Calculated properties

Calculations on KTaO3 [Pm-3m] with LDA yield a bulk modulus of 221 GPa. Measurements on it find a bulk modulus of 235 GPa (cubic perovskite, adiabatic).
With M06-SX, we obtain for AsTe2 [C2/m] a computed Eg^dir of 0.646 eV.